{"formula": "YCo2Ga2", "sg": "I4/mmm", "case": "Lu substituting for Y, 1 in 5", "xc": "r²SCAN", "length of lattice vector a [Å]": 4.031, "unit-cell edge length c [Å]": 9.708, "mean dopant-site bond length (CN = 16) [Å]": 3.135, "relative change in volume per atom [%]": -0.639}
{"formula": "Ga6PAs5", "sg": "Cm", "xc": "r²SCAN", "length of lattice vector a [Å]": 6.894, "b [Å]": 11.94, "unit-cell edge length c [Å]": 6.893, "D_calc [g/cc]": 5.115, "avg. NN distance rNN [Å]": 2.414, "angle between the a and c axes of the conventional cell [degrees]": 109.5}
{"formula": "anti-ThCr2Si2-type BiLa₂O₂", "case": "Fe at the Bi position (Fe(Bi)), 11.1% Fe doping", "xc": "r²SCAN", "remark": "doubtful: the cells may differ in a second way, such as a distortion that only some of them made, so their differences needn't come from the stated change", "length of lattice vector a [Å]": 4.105, "unit-cell edge length c [Å]": 14.23, "mean dopant-site bond length (CN = 20) [Å]": 4.027, "relative change in volume per atom [%]": 1.209}
{"formula": "Sc₃S₄", "sg": "Cmmm, orthorhombic", "case": "Lu at the Sc position (Lu(Sc)) (site 2 of 2), 1 of 12 replaced", "xc": "r²SCAN", "length of lattice vector a [Å]": 7.441, "b [Å]": 10.30, "unit-cell edge length c [Å]": 3.697, "mean dopant-site bond length (CN = 6) [Å]": 2.644, "relative change in volume per atom [%]": 1.157}
{"formula": "Cd3HgS3Te", "sg": "Pmm2", "xc": "r²SCAN", "length of lattice vector a [Å]": 4.303, "b [Å]": 4.308, "unit-cell edge length c [Å]": 11.97}
{"formula": "Ga₂In₄PAs₅", "sg": "Pm, monoclinic", "case": "Ge at the Ga position (Ge(Ga)) (site 1 of 2), 12.5% Ge doping", "xc": "r²SCAN", "remark": "doubtful: the k-mesh, or the interpolation on it, may be too coarse", "length of lattice vector a [Å]": 7.296, "b [Å]": 4.204, "unit-cell edge length c [Å]": 10.27, "mean dopant-site bond length (CN = 4) [Å]": 2.512}
{"formula": "Zn₄Cd₃MgO₈", "sg": "Pm, monoclinic", "case": "S at the O position (S(O)) (site 8 of 8), 1 of 16 replaced", "xc": "HSE", "length of lattice vector a [Å]": 5.970, "b [Å]": 3.419, "unit-cell edge length c [Å]": 10.87, "mean dopant-site bond length (CN = 4) [Å]": 2.308, "relative change in volume per atom [%]": 3.136}
{"formula": "Ba2AgZn4Ge3", "sg": "P-4m2", "xc": "r²SCAN", "length of lattice vector a [Å]": 4.538, "unit-cell edge length c [Å]": 10.58}
{"formula": "Cd₄SSe₃", "sg": "P3m1, trigonal", "xc": "HSE", "length of lattice vector a [Å]": 4.302, "unit-cell edge length c [Å]": 28.05}
{"formula": "Ru₂Si", "sg": "Pnma, orthorhombic", "case": "Cd at the Ru position (Cd(Ru)) (site 2 of 2), 1 of 16 replaced", "xc": "r²SCAN", "length of lattice vector a [Å]": 5.339, "b [Å]": 3.988, "unit-cell edge length c [Å]": 7.469, "mean dopant-site bond length (CN = 13) [Å]": 2.777, "relative change in volume per atom [%]": 2.042}
{"formula": "In₃NP₂", "sg": "I4̄m2, tetragonal", "case": "Te at the P position (Te(P)), 1 of 10 replaced", "xc": "r²SCAN", "length of lattice vector a [Å]": 3.997, "unit-cell edge length c [Å]": 16.92, "mean dopant-site bond length (CN = 4) [Å]": 2.815, "relative change in volume per atom [%]": 2.757}
{"formula": "NiAs-type CuSn", "xc": "r²SCAN", "length of lattice vector a [Å]": 4.138, "unit-cell edge length c [Å]": 5.016, "lab value": "a = 4.19, c = 5.08 Å (NiAs type)"}
{"formula": "Zn3Al2Se6", "sg": "R3", "case": "Bi substituting for Se (site 1 of 4), 1 in 24", "xc": "r²SCAN", "length of lattice vector a [Å]": 6.889, "unit-cell edge length c [Å]": 19.53, "mean dopant-site bond length (CN = 4) [Å]": 2.656, "relative change in volume per atom [%]": 1.584}
{"formula": "ε-tricobalt nitride", "case": "Fe at the Co position (Fe(Co)), 1 of 18 replaced", "xc": "GGA-PBEsol", "length of lattice vector a [Å]": 4.467, "unit-cell edge length c [Å]": 4.278, "mean dopant-site bond length (CN = 2) [Å]": 1.865, "relative change in volume per atom [%]": 0.264}
{"formula": "Ni₂Pd₂GeSi", "sg": "P4mm, tetragonal", "xc": "r²SCAN", "length of lattice vector a [Å]": 3.568, "unit-cell edge length c [Å]": 6.141}
{"formula": "hexagonal chromium disilicide", "case": "Hf at the Cr position (Hf(Cr)), 1 of 9 replaced", "xc": "r²SCAN", "length of lattice vector a [Å]": 4.456, "unit-cell edge length c [Å]": 6.333, "mean dopant-site bond length (CN = 10) [Å]": 2.603, "relative change in volume per atom [%]": 4.376}